Simulation summary

- IrCuAl2 (P4/mmm, no. 123), under 8 GPa pressure: LAK density of states within about 0.2 eV of the Fermi energy 0.244 states/eV per atom, ⟨vF⟩ 7.057 10⁵ m/s